| crystal | space group | case | method | remark | IP [eV] |
|---|---|---|---|---|---|
| BeCN$_{2}$(1 0 0) surface | I-4m2 | 5.9 Å thick | r²SCAN | - | 6.28 |
| Mo$_{2}$Se$_{3}$Te | P2/m | 2D sheet, 3-layer stack | DFT-LDA | doubtful | 5.32 |
| SrNiF$_{4}$ | - | (010)-oriented film, ≈7-Å-thick layer with the outermost F substituted by H, indices in the ordered crystal's lattice basis | r²SCAN | - | 5.66 |
| scheelite-type LuVO$_{4}$(1 0 1) surface | - | 13.5 Å thick | r2SCAN+rVV10 | - | 6.34 |
| Ca$_{3}$Ag$_{2}$F$_{8}$(1 0 0) surface | P2/m | 13.3 Å thick | GGA-PBEsol | - | 5.53 |
| ScCuSe2 | - | (110) film, about 11 Å thick (on the ordered crystal's own axes), with S for the outermost Se | r²SCAN | - | 5.28 |
| Ba$_{2}$TiSe$_{4}$ | - | (100)-oriented film, slab thickness of about 7 Å, surface indexed in the ordered cell | r²SCAN | doubtful: the smearing may have much effect on the result | 4.26 |
| In$_{2}$Al$_{3}$Sb$_{5}$(1 0 0) surface | Imm2 | 8.9 Å thick | HSE | - | 5.16 |
| NaIBr2 | P63/mmc | (11-20) surface, 9.2 Å film | r²SCAN | - | 6.21 |
| Sr$_{3}$Al$_{2}$Ge$_{4}$(1 1 0) surface | C2/m | 7.9 Å thick | r²SCAN | - | 2.95 |
| CoSb2O3Br2 | - | S substituting for O (site 2 of 2) in a sheet, 1 in 12 | r2SCAN+rVV10 | not the ground state; doubtful | 5.94 |
| Na$_{4}$AgCl$_{5}$(11-20) surface | R-3m | 7.9 Å thick | HSE12 | - | 6.69 |
| Rb$_{2}$NaIrCl$_{6}$(11-20) surface | P-3m1 | 10.5 Å thick | BLYP | - | 4.94 |
| BeGeN$_{2}$ | - | (110)-oriented film, ≈7-Å-thick layer with the outermost Be substituted by Mg, indices in the ordered crystal's lattice basis | HISS+SOC | - | 5.60 |
| PtSiS | - | (100)-oriented film, roughly 9 Å in thickness, outermost S sites occupied by O | HSE | - | 5.59 |
| LiAuS$_{2}$(1 0 0) surface | C2/m | 6.7 Å thick | AM05 | - | 6.02 |
| Ga$_{2}$PAs | - | (010)-oriented film, ~14 Å thick ({11-20} of the parent hexagonal lattice), outermost As replaced by Sb | GGA-PBEsol | - | 4.77 |
| Sb$_{6}$SeTe$_{8}$ | - | neutral V$_{\mathrm{Te}}$ (site 2 of 4) in a sheet, 30-site supercell | r²SCAN | - | 4.96 |
| Na$_{2}$HgF$_{4}$(0 1 0) surface | C2/m | 6.8 Å thick | BEEF-vdW | - | 7.01 |
| AuCuF$_{6}$(0 1 0) surface | P2$_{1}$/c | 5.5 Å thick | HISS | - | 11.04 |
| BaMoF$_{6}$(11-20) surface | R-3m | 3.7 Å thick | BEEF-vdW | - | 5.38 |
| Cu2ZnSnSeTe3 | Cm | (010) surface, 8.5 Å film | r²SCAN | - | 4.80 |
| AgCoCl$_{3}$ | Cmc2$_{1}$ | 2D sheet, 1-layer | HISS | not the ground state | 8.14 |
| Hf$_{3}$SSe$_{2}$Te$_{3}$ | R3 | 2D sheet, 1-layer | r2SCAN+D3(BJ) | - | 4.90 |
| Al$_{2}$BAs$_{3}$(1 0 0) surface | I-4m2 | 3.8 Å thick | SCAN+rVV10 | - | 5.23 |
| Mg$_{2}$MnCl$_{6}$ | - | neutral Mg$_{\mathrm{Cl}}$ (next to 2 Mg and 1 Mn) in a sheet, 27-site supercell | DFT-LDA | doubtful | 4.74 |
| CuNb$_{2}$O$_{6}$(1 0 0) surface | P-1 | 7.3 Å thick | GGA-PBEsol | not the ground state | 5.82 |
| Pb$_{3}$SnS$_{3}$Se(11-20) surface | R3m | 4.2 Å thick | HISS+SOC | - | 5.36 |
| ZrSSe | P2/m | 2D sheet, 1-layer | HSE06+D3 | - | 6.46 |
| W$_{5}$S$_{7}$Se$_{3}$ | Cm | 2D sheet, 1-layer | DFT-LDA | doubtful | 5.87 |
| BaH4O2Br2 | C2/c | (001) surface, 7.6 Å film | r2SCAN+D3(BJ)-ATM | - | 6.76 |
| InGa$_{3}$N$_{2}$Sb$_{2}$(0 1 0) surface | Cm | 9.5 Å thick | rev-vdW-DF2 | - | 4.76 |